DFT results

With PBEsol, we obtain for LiHf2N3 [P-3m1, #164] (remark: without LO-TO splitting) a highest zone-center phonon of 646 cm-1.